{"formula": "trigonal Ti₂GeSSe₅", "sg": "P3m1", "xc": "LDA", "calculated energy band gap [eV]": 0.0}
{"formula": "orthorhombic Al₃NP₂", "sg": "Imm2", "case": "at 15 GPa", "xc": "PBEsol", "calculated energy band gap [eV]": 0.0}